Calculated properties

* ordered Mg₀.₅Hg₀.₅S in Pna2₁, (010) slab, 12.2 Å thin film: DFT (r2SCAN) γ_surf 0.40 J/m²
* AgHg₂GaTe₄ in I4̄2m, point defect P_{Te}, site fraction 1/16: DFT (r2SCAN) lattice parameter a 6.383 Å, c 12.66 Å, avg. dopant–NN distance (4 neighbors) 2.430 Å, relative change in mean atomic volume -2.472 %